Simulation summary

Compound	Space group	Case	Method	e²qQ/h of ²⁷Al [MHz]	N↑ − N↓ in the atom's Voronoi cell [electrons]
wurtzite AlN	P63mc	B on Al's site next to Ca on Al's site, charge +1, spin 1, about C1 symmetry, nucleus: Al with 4 N at 1.83 to 1.91 Å, 1.91 Å from the atom with the most spin	DD-PBE0 on HSE06 geometries	6.61	-0.001